First-principles data

According to WC, monoclinic HfTi5C3N3 (space group Cm) (remark: doubtful: it includes the strain energy of another functional's geometry) has a formation energy of -1.41 eV atom⁻¹.
At the r2SCAN meta-GGA level, YGaAl2N4 (space group P3m1) (on the lattice of ScGaAl2N4) shows a calculated direct band gap of 2.986 eV.
At the DFT (PBEsol) level, CaZnO2 (space group P-4m2) shows a volume of 12.9 Å³ per atom.
At the r2SCAN+D3(BJ) level, orthorhombic BaScO2I (space group Cmcm) shows a volume of 24.0 Å³ per atom.